With ωB97M-V//ωB97X-D3(BJ), we obtain for the gas-phase unimolecular decomposition of the SiBr₃ cation to SiBr₂ + Br⁺ (remark: not checked against measurements) a dissociation energy at 0 K of 6.17 eV. Calculations on interstitial Cl in amorphous InGaZnO4 of low density (4.75 g/cm³) (mean over sites, Fermi level at the conduction band minimum, against ½Cl2) with DD-PBE0 (remark: a learned potential made the glass; not checked against measurements) yield a defect formation energy, q = -1 of -2.53 eV.